Calculated properties

Q: What does r2SCAN give for NiRh (C2/m)?
A: The net magnetic moment is 0.8 μB per atom.

Q: What does r2SCAN give for Na4Ag3Cl8 (C2/m)?
A: The net magnetic moment is 0.0 μB per atom.

Q: What does r2SCAN give for Cu1 Ni3 (No. 123)?
A: The net magnetic moment is 0.0 μB per atom.

Q: What does r2SCAN+U give for Ir1 O6 Pu1 Rb1 (No. 12)?
A: The net magnetic moment is 0.1 μB per atom.